At the SevenNet-l3i5 (machine-learned potential) level, SrCaTa2O6 [Imm2] shows a lowest optical phonon at the zone centre (negative if imaginary) of 39.27 cm⁻¹.